When hexagonal Nb1 O8 Ti3 [P6$_3$mc, no. 186] is calculated with rev-vdW-DF2 (remark: doubtful: it includes the strain energy of another functional's geometry), the total energy with respect to the C2/m structure is 86.48 meV per atom.
We ran Stillinger-Weber (force field) on orthorhombic ordered ZnS$_{0.5}$Se$_{0.25}$Te$_{0.25}$ [Pmm2, no. 25] (-3% biaxial strain in the (010) plane) and found that its elastic strain energy is 19.78 meV per atom and its mean in-plane stress (negative in compression) is -4.755 GPa.